compound	space group	system	functional	remark	result
gas-phase ion-pair formation e⁻ + n-C4H10 → C2H5⁺ + C2H5⁻ + e⁻	-	parent molecule: butane	PBE0-D3(BJ)//ωB97X-D3(BJ)	not checked against measurements	0 K thermochemical threshold energy 12.11 eV
α-Si3N4	P31c	interstitial Ta	G0W0@r²SCAN + r²SCAN relaxation energies	a lower state may be missing; spin-orbit coupling matters here, and is left out; less sure for a partly filled d or f shell; the carriers may be the host's own; a charge may not be stable; the host's gap may be too narrow; not converged with the cell's size; not checked against measurements	charge-state transition level (-2/-3) referenced to the VBM 5.97 eV
amorphous InGaZnO4 (a-InGaZnO4)	-	O atom (bonded to 1 Ga and 3 Zn; to 1 Ga and 2 Zn without the defect; 3.69 Å from the defect) at an O vacancy (charge +2; the missing O was bonded to 1 Ga and 2 Zn; nearest metals Zn at 2.6 Å, Zn at 2.8 Å, Zn at 2.9 Å, Ga at 2.9 Å and Ga at 3.5 Å)	LAK on r²SCAN geometries	such values missed their lab check; a learned potential made the glass	¹⁷O quadrupolar coupling constant C_Q 3.17 MHz
vanadium(III) nitride	P-6m2, no. 187	vacancy-mediated migration of W, on the V sublattice, in a pair with one V vacancy	RPBE on r²SCAN geometries	not checked against measurements	solute–vacancy binding energy (positive = attractive) 0.46 eV
hafnium(IV) silicate	I41/amd, no. 141	H-H pair (H_{i}–H_{i}), charge 0, atom: O with 1 Si at 1.63 Å and 2 Hf at 2.14 to 2.24 Å, 2.2 Å from the defect	PBEsol ΔSCF on r²SCAN geometries	such values missed their lab check	O 1s BE shift vs. pristine crystal 0.13 eV
gallium monoarsenide	-	interstitial W atom	HSE06	a lower state may be missing; this method missed its lab check	minimum stable charge q_min 0.00 e
wurtzite-type AlN with magnesium substituted on 8.33% and silicon on 8.33% of the cation sites	-	film orientation (0001), +3% biaxial strain, Al40Mg4Si4N48 simulation cell, one quasi-random structure	r²SCAN+rVV10	this method missed its lab check	kt^2 16.1 %
pristine Ru(0001)	-	reaction Hf(NMe2)4 → C8H23HfN4* + H* (by C-H scission; Hf(NMe2)4 = tetrakis(dimethylamido)hafnium) at a full inhibitor layer of trichloro(propyl)silane (bound by Si(nPr)Cl3 → SiC3H7Cl* + 2 Cl*; 1.3 per nm²), A = 1.57 nm², P = 10 Pa	transition-state theory on r²SCAN+rVV10	not checked against measurements; with estimated vibrations	Arrhenius parameter Ea for the rate constant from the adsorbed state at 250 °C 0.42 eV; log10 of the forward prefactor in s⁻¹ at 250 °C, with the adsorbed state as the initial state 13.1; decadic logarithm of the rate coefficient in s⁻¹ for reaction out of the adsorbed state at 250 °C 9.1; log10 of the backward rate constant (s⁻¹) at 250 °C 4.8; log10 of the reaction probability at 250 °C 0.0
N dangling bond (back-bonded to two Si atoms) with added H near the Si2N2O/Si(001) interface	-	at a depth of 4.6 Å in amorphous Si2N2O from interface 1	HSE06	one site in one model; shallow levels aren't counted; a lower structure may be missing	stable charge q for EV ≤ EF ≤ EC of Si 0.00 e
PbTiO3 in its perovskite form	-	(001) film at +2% biaxial strain, space group Amm2, pseudocubic axes a ≤ b, single domain at 0 K and fixed strain	LDA	the same calculation in r2SCAN+rVV10 missed its lab check; the cell is polar, so this may be a frozen ferroelectric's response	out-of-plane dielectric constant between fields of ±1 MV/cm 149; through-thickness polarization induced by a 1 MV/cm field 13.06 μC cm⁻²; stored energy density at an out-of-plane field of 1 MV/cm 6.38 J/cm³
clean α-Al2O3(0001) surface	-	C atom (in C2H7Si; bonded to 3 H and Si; one of 2 alike) of reacted SiHMe3 (split into C2H7Si (on Al and O) and CH3 (on Al)), adsorbed at an areal density of 0.73/nm²	PBEsol ΔSCF on r²SCAN+rVV10 geometries	not checked against measurements; other products may be lower	core-level C 1s binding-energy shift (relative to C bonded to 3 H and Si in gaseous SiHMe3) -0.61 eV
B2 LiTl	-	r2SCAN-optimized geometry	LAK + Boltzmann transport with a constant relaxation time	the same calculation in r2SCAN missed its lab check on Hall coefficients for a constant mean free path	low-field ordinary Hall constant at 295 K (positive if hole-like) -0.027 ×10⁻¹⁰ m³/C
non-crystalline SiO2 with 4.1 surface OH groups per square nanometer	-	reaction O-[C4H12NSi]* + Hf(OtBu)4 → O-Hf(OtBu)3* + [C4H12NSi]OtBu (Hf(OtBu)4 = tetrakis(tert-butoxo)hafnium) at a full inhibitor layer of bis(dimethylamino)dimethylsilane (bound by SiMe2(NMe2)2 + H* → SiC4H12N* + C2H7N; 2.1 per nm²), A = 1.45 nm², P = 10 Pa	transition-state theory on optB88-vdW//r²SCAN+rVV10	not checked against measurements; crowded by its periodic images; one patch of a glass that a learned potential made; the slab has a lower form; with estimated vibrations	log10(r_net / s⁻¹) per site at 150 °C, competing reactions neglected -27.8; log10(r_net / s⁻¹) per site at 250 °C, competing reactions neglected -23.7; log10(r_net / s⁻¹) per site at 350 °C, competing reactions neglected -20.8
H_i in a supercell of m-ZrO2(010) between TiN(001) electrode slabs	-	within the electrode, d = 3.6 Å from interface 2, 9.2×10¹³ cm^-2	r2SCAN	one site in one model	shortest bond length of the H atom, to N 1.04 Å; Bader charge of the H atom 0.21 e
RhF3 adsorbed on Si-terminated MnP-type RhSi(011) (axes b < a < c)	-	-	RPBE//rev-vdW-DF2	the same calculation in rev-vdW-DF2 missed its lab check	adsorption energy E_ads (negative = bound) -4.27 eV; ΔEf (vs. Rh(s), HF(g), H2(g)) -0.04 eV
substitutional Re–S vacancy complex, with Re at the Mo site, in freestanding monolayer 2H-MoS2	-	-	r²SCAN+rVV10 + SOC	such values missed their lab check	charge-state transition level (+1/0) referenced to the VBM 0.42 eV; charge-state transition level (+1/0) under the CBM 1.31 eV; defect level ε(+1/0) with respect to the vacuum level -5.70 eV; charge-state transition level (0/-1) referenced to the VBM 1.56 eV; charge-state transition level (0/-1) under the CBM 0.17 eV; defect level ε(0/-1) with respect to the vacuum level -4.56 eV
Si0.5Ge0.5(100)-(2×1):H surface (one H per dimer atom)	-	reaction Si-H* + Hf(NEtMe)4 → Si-Hf(NEtMe)3* + HNEtMe (ligand exchange on a hydrogen-ended surface), 1.22 nm² slab cell	r²SCAN+rVV10	one random arrangement of the alloy	d(Hf-Si) of the new bond, product 2.80 Å
α-beryllium monoxide	-	substitutional In impurity at the Be site, N_defect = 1e20 cm^-3, charge state +1, free-carrier scattering omitted	r²SCAN + T-matrix and Boltzmann transport	this method missed its lab check on dopants that give free carriers; the defect's scattering is probably a little low	phonon thermal conductivity normal to the c-axis at 300 K 142 W/m-K; lattice contribution to the thermal conductivity in the c direction at 300 K 150 W/m-K
gas-phase dissociative electron attachment e⁻ + Ge(vinyl)3 → Ge(vinyl)2⁻ + C2H3	-	-	PBE0-D3(BJ)//ωB97X-D3(BJ)	not checked against measurements	0 K thermochemical threshold energy 1.30 eV
elementary step SiI2N(C(CH3)(NCH3))(CH3)* → SiI2* + Me-amd* on the silicon-terminated (111) surface of CoSi2	-	Me-amd: N,N'-dimethylacetamidinate	r²SCAN+rVV10//rev-vdW-DF2	not checked against measurements	reaction energy at infinite separation of the adsorbed species 0.06 eV
titanium-doped HfO2 in the polar Pca2_1 phase, Ti on 6.25% of cation sites	-	(001) film with εxx = εyy = -1% in the film plane, one Hf30Ti2O64 SQS supercell, homogeneous reversal via space group Pbcm, O atoms traversing the cation planes	r²SCAN+rVV10	this method missed its lab check; real films switch at far lower fields	intrinsic coercive field from max. dE/dP along the path, forward switching 17.9 MV/cm; Ec (intrinsic, max. path slope, backward) 17.9 MV/cm
Ga-site-doped GaAs (F-43m) with 8.1×10²⁰ Be atoms per cm³ (3.7% of that sublattice)	-	without spin-orbit coupling, periodic arrangement of neutral dopant atoms, undoped bulk r2SCAN cell dimensions	LAK on r²SCAN geometries	the same calculation in HSE06 missed its lab check	calculated energy gap change of the dopant-free host with an equal number of holes in a homogeneous neutralizing background 0.000 eV; optical bandgap increase of the undoped host with as many holes in a homogeneous neutralizing background 0.453 eV; hole optical effective mass (undoped host, same hole concentration, jellium background) 0.433 m₀; unscreened plasma frequency ħω_p (undoped host, same hole density, compensating jellium) 1.61 eV
AlN:Lu (16.7 cat%), layered hexagonal structure with the layers fixed flat	-	εxx = εyy = +2% referred to the wurtzite phase's (0001) plane, one SQS realization, Al40Lu8N48	r²SCAN+rVV10	not checked against measurements	film energy relative to the wurtzite-type film 250.1 meV per formula unit
AlCl4 adsorbate on Al3Ta(110), Al-terminated	-	-	rev-vdW-DF2	this method missed its lab check	ΔEf (vs. Al(s), HCl(g), H2(g)) -6.78 eV